{"compound": "gas-phase ligand-exchange reaction WCl6 + SiH2Cl2 → WHCl5 + SiHCl3", "method": "PBE0-D3(BJ)//ωB97X-D3(BJ)", "remark": "not checked against measurements", "H(products) − H(reactants) at 298 K [kJ mol⁻¹]": -10.1}